Simulation summary

CsBiUO$_6$ in Imma, No. 74 by DFT-HSE06 -> magnetic moment 0.00 μB per atom
ordered Ta$_{0.5}$Nb$_{0.5}$Si$_2$P$_4$ in Pm, No. 6 by r2SCAN+D4 -> magnetic moment 0.00 μB per atom